water attack on the SiN_x model cluster Si(OH)3-NHSiH3 in the aqueous phase with rupture of the Si–N bond (6 further explicit waters, in pure water, associative path) was studied in LC-ωPBE-D3(BJ)/SMD//B3LYP-D4 (remark: this method missed its lab check; the change with temperature is unreliable; ωB97M-V's Si-N barriers are far below those from measured etch rates), where its log10 of the Eyring rate constant per bond (s⁻¹) in pure water at 80 °C equals 0.8 and its log10 of the Eyring rate constant per bond (s⁻¹) in pure water at 160 °C equals 1.1. Within DFT (PBEsol), the band of the N-H stretch of weakly hydrogen-bonded NH bonded to two Si (one mode per cell) at the reacting site after the step N-H* + Ru(EtCp)(dmpd) → N-Ru(EtCp)* + Hdmpd (dmpd = 2,4-dimethylpentadienyl) on β-Si3N4(0001) with 6.0 NH2 and 6.0 NH per nm² (1.5 nm² cell) (remark: not checked against measurements; the product may have lower forms) is found to have an IR band intensity per simulation cell (electric field along the surface normal) of 11 km/mol. the transfer of one iodine atom from AlI3* to the surface, leaving AlI2*, on RhAl(110) (Al/Rh-terminated, 3.0 preadsorbed PF3/nm²) (1.01 nm² cell) was studied in rev-vdW-DF2 (remark: this method missed its lab check on clean surfaces' barriers; a bond is so stretched that an adsorbate may be little more than its pieces; an adsorbed state may be short-lived; it may split as it lands; the layer rearranges into a higher form than its reference, and a lower one may exist; no saddle, as the path falls straight to the products), where its forward barrier on the proposed reaction coordinate, measured from the adsorbed reactant equals 0.18 eV. An ordered monolayer of the carboxylic acid C13H10O2 (R-COOH → RCOO* + H*, R = biphenyl-4-yl, H* on a surface anion) on bare GaN(10-10) (4.06 molecules per nm², 2 per cell) was studied in BEEF-vdW on rev-vdW-DF2 geometries (remark: not checked against measurements), where its per-molecule reaction energy ΔEr (from the uncoated surface and gaseous reactant, ΔEr < 0 favorable) equals -3.48 eV. thermal ALD of NiAl on Al-terminated NiAl(100) from Ni(EtCp)2, then Al(CH3CH(CH2)CH3)3 (doses: 10 Pa for 2 s then 100 Pa for 10 s, with 5 s purges) was studied in a mean-field microkinetic model on RPBE//rev-vdW-DF2 (worse than guessing on published processes) (remark: this model missed its lab check; the model has no sink for the precursor's carbon, so any that stays limits growth; no growth of NiAl; that may be false, as this functional puts deposition too far uphill; not yet steady), where its net areal density of Al atoms added per cycle at 100 °C equals 0.011 atoms/nm², its net areal density of Ni atoms added per cycle at 100 °C equals 0.0069 atoms/nm², its net areal density of Al atoms added per cycle at 200 °C equals 0.027 atoms/nm², its net areal density of Ni atoms added per cycle at 200 °C equals 0.00 atoms/nm², its net areal density of Al atoms added per cycle at 300 °C equals 0.084 atoms/nm² and its net areal density of Ni atoms added per cycle at 300 °C equals 0.00 atoms/nm². A Si atom (bonded to 1 H at 1.49 Å, 2 Si at 2.35 Å and 1 Ge at 2.40 Å; bonded to the added H; 1.5 Å into the Si0.75Ge0.25 from the Si0.75Ge0.25/SiO2 interface at the channel's upper face) at a Si vacancy with added H (charge -1; 2.6 Å into the Si0.75Ge0.25 from the Si0.75Ge0.25/SiO2 interface at the channel's upper face) in a stack of HfO2/SiO2/Si0.75Ge0.25(001) (channel strained to Si) was studied in HSE06 ΔSCF (remark: atoms' shifts narrowly missed their lab check; one small model of the interface; the alloy is an ordered stand-in; the frozen core made Si's shifts 12% too large in test molecules), where its Si 2p binding energy shift referenced to the average in the interior of defect-free Si0.75Ge0.25 equals -0.37 eV. Within HSE06 hybrid DFT, the complex formed by a substitutional Zn impurity and a substitutional Te impurity in diamond cubic Si (in its lowest form at each charge) (remark: a charge isn't stable at this strain) is found to have a formation energy shift for q = +1 at EF = EV under -2% in-plane biaxial strain on (001), energetically preferred orientation of 236 meV, a formation energy shift for q = +1 at EF = EV under +2% in-plane biaxial strain on (001), energetically preferred orientation of -141 meV and a ΔE_form (-1% strain, uniaxial stress ∥ [110], q = +1, EF at VBM, most stable orientation) of 75 meV. Within G0W0@ωB97X-D3(BJ)//ωB97X-D3(BJ), gaseous Cu(nacnac)(CO) (name: carbonyl(N,N'-dimethyl-2,4-pentanediiminato)copper) (remark: not checked against measurements) is found to have a vertical ionization energy from occupied level 19 (counted from the HOMO, degenerate levels as one) of 16.0 eV, a vertical ionization energy from occupied level 20 (counted from the HOMO, degenerate levels as one) of 16.1 eV, a vertical ionization energy from occupied level 21 (counted from the HOMO, degenerate levels as one) of 16.2 eV, a vertical ionization energy from occupied level 22 (counted from the HOMO, degenerate levels as one) of 16.8 eV, a vertical ionization energy from occupied level 23 (counted from the HOMO, degenerate levels as one) of 18.1 eV and a vertical ionization energy from occupied level 24 (counted from the HOMO, degenerate levels as one) of 19.4 eV. the reactant-complex minimum on the gas-phase potential energy surface for the oxidative addition RhCl3 + SiHCl3 → RhH(SiCl3)Cl3 (singlet) was studied in ωB97X-D3(BJ), where its Rh···Cl separation in the additional bonding contact between the reactants equals 2.55 Å, its Mayer bond order of the extra rhodium–chlorine bond connecting the two reactant fragments equals 0.33 and its overall charge on the first reactant's atoms by Hirshfeld (stockholder) partitioning equals -0.29 e. Within r2SCAN molecular dynamics, the recoil ejection of Si(CH3)3 from the surface of trimethylsilylated α-cristobalite SiO2(101) (2.4 OSiMe3/nm², 2.4 OH/nm²) (kick along the outward normal to the group Si(CH3)3 as a whole, which has 1 Si-O bond to the surface and whose Si lies 2.25 Å below the highest atom, 1.63 nm² cell at 0 K, one trajectory after a recoil of 9.128 eV) is found to have a F_restoring on Si(CH3)3 at t = 122.8 fs of 0.18 eV/Å and a F_restoring on Si(CH3)3 at t = 148.3 fs of 0.07 eV/Å. Within PBE0-D3(BJ)/SMD//B3LYP-D4, the aqueous cleavage of the Si-N bond of Si(OPO(OH)2)(OH)2-NHSiH3 (a cluster model of nitride in phosphoric acid) by OH⁻ with N(CH3)4⁺ (3 further explicit waters, etchant at 1 mol/L, its parts already together, an alternative to the lowest path found, associative path) (remark: this method missed its lab check; ωB97M-V's Si-N barriers are far below those from measured etch rates) is found to have an effective activation Gibbs energy at 25 °C (maximum rise above the lowest preceding minimum, reactants included) of 65.5 kJ/mol. A Ga atom (bonded to 4 O at 1.80 to 1.88 Å) (the lower in coupling of 2 such) in amorphous GaZnO_x (Ga/Zn = 2/1) (defect-free, quenched sample 4) was studied in HSE06 on r2SCAN geometries (remark: such values missed their lab check; a learned potential made the glass), where its gallium-71 quadrupolar coupling C_Q equals -11.1 MHz. Within r2SCAN meta-GGA, Sc segregated to the coincidence interface between Mo(001) and TiN(001) (one solute atom per 0.79 nm², matched at 8:9 surface cells, rotated by 45°, TiN strained by -0.7% and -0.7%) (remark: not checked against measurements; an idealized interface, with no sites tried inside the TiN) is found to have an E_seg,FS (solute, bulk Mo substitutional site to Mo fracture surface, negative if bound) of -1.78 eV. Within r2SCAN+rVV10//rev-vdW-DF2, Ti(CH3)2Cp adsorbed on Si/Ti-terminated Ti5Si3(0001) (remark: the same calculation in rev-vdW-DF2 missed its lab check; run without spin, with rev-vdW-DF2's change with spin added; the program warned about an electronic state) is found to have a formation energy referenced to solid Ti and gas-phase CH4 and H2 of 3.95 eV. A Zn atom (bonded to 4 O; 3.07 Å from the defect) at interstitial H (charge -1; as H on metal; nearest metals Zn at 1.6 Å, Zn at 1.7 Å, Zn at 2.4 Å, Zn at 2.4 Å and Zn at 3.0 Å) in amorphous Ga-Zn oxide (Ga:Zn = 1:5) was studied in HSE06 on r2SCAN geometries (remark: such values missed their lab check; a learned potential made the glass; usually not the lowest form at this charge), where its electric quadrupole interaction constant C_Q(⁶⁷Zn) equals -20.4 MHz. Within r2SCAN+rVV10, ZB AlN:Mg (Mg on 18.8% of cation sites, compensating V_N on 6.25% of N sites) (stress-free, one quasi-random Al39Mg9N45 cell) is found to have an average effective coordination number of Al of 3.8, an average bond distance of Al to its bonded neighbors of 1.885 Å, an average effective coordination number of Mg of 3.3, an average bond distance of Mg to its bonded neighbors of 2.006 Å, an average effective coordination number of N of 3.9 and an average bond distance of N to its bonded neighbors of 1.899 Å.